DFT results

N migration by the interstitial mechanism in HfZrO4 (space group Pc) (an ordered alloy, path: the lowest for long-range travel along one line, charge +3) was studied in DFT-r2SCAN (remark: a rival form or path lies close; not checked against measurements), where its migration barrier at a hydrostatic volume change of -1.5% equals 0.949 eV, its migration barrier at a hydrostatic volume change of +1.5% equals 0.941 eV, its migration barrier at -2% biaxial strain in the (001) plane equals 0.899 eV, its migration barrier at +2% biaxial strain in the (001) plane equals 1.044 eV, its migration barrier at -1% strain under uniaxial stress along [100] equals 1.018 eV and its migration barrier at +1% strain under uniaxial stress along [100] equals 0.872 eV. C hopping between interstitial positions in Rh (path: the lowest for long-range travel) was studied in DFT-PBEsol (remark: this method missed its lab check), where its migration barrier at a hydrostatic volume change of -1.5% equals 1.908 eV, its migration barrier at a hydrostatic volume change of +1.5% equals 1.754 eV, its migration barrier at -2% biaxial strain in the (111) plane in the most favourable orientation equals 1.808 eV, its migration barrier at +2% biaxial strain in the (111) plane in the most favourable orientation equals 1.383 eV, its migration barrier at -1% strain under uniaxial stress along [100] in the most favourable orientation equals 1.843 eV and its migration barrier at +1% strain under uniaxial stress along [100] in the most favourable orientation equals 1.803 eV.